NaLiCuF6 (space group P-31c)
functional: N12
computed band gap E_g: 0.0 eV

MgZrCu4 (space group F-43m)
functional: GGA-PBEsol
ΔE_f: -0.2 eV atom⁻¹

CrSbBi (space group C2/m), cell parameters taken from MoSbBi
functional: TM
density of states N(E) averaged over approximately E_F ± 0.2 eV: 0.768 states/eV per atom

FeCo3Ni3 (space group R3m)
functional: GGA-PBEsol
ΔE_f: 0.0 eV atom⁻¹